DFT results

| Formula | Symmetry | Functional | Calculated smallest valence-to-conduction band gap at the same k-point [eV] |
|---|---|---|---|
| Ge1 Si1 | P3m1, no. 156 | GFN1-xTB (tight binding) | 0.402 |